Simulation summary

compound & symmetry & system & functional & remark & energy of substitution [eV] \\
\hline
rhombohedral AlTi3C & R-3m, No. 166 & palladium incorporated on the aluminum sublattice, 1 of 7 replaced & mBEEF & doubtful: it includes the strain energy of another functional's geometry & -0.46 \\
monoclinic Cd3MgS3Se & Pm, No. 6 & iodine incorporated on the sulfur sublattice (site 3 of 3), 1 of 12 replaced & HSE06 & - & 1.89 \\
tetragonal Zn2SiO4 & I-42d, No. 122 & hydrogen incorporated on the oxygen sublattice, 1 of 16 replaced & MACE-MPA-0+D3(BJ) (machine-learned potential) & - & 4.78 \\
orthorhombic SnGeO4 & Cmmm, No. 65 & sulfur incorporated on the oxygen sublattice (next to 2 Ge and 1 Sn), 1 of 16 replaced & r2SCAN+D3(BJ) & doubtful: it includes the strain energy of another functional's geometry & 4.11 \\